Calculated properties

Within r²SCAN, a neutral Sr vacancy in SrCa2Al (P4/mmm) (32-atom cell) is found to have an average nearest-neighbor outward relaxation at the defect site of -0.126 Å and a maximum displacement of a host atom from its unrelaxed position of 0.523 Å.
Within WC, orthorhombic Mn$_2$Fe$_2$PdNi$_5$ (Pmmm) is found to have a theoretical band gap of 0.00 eV.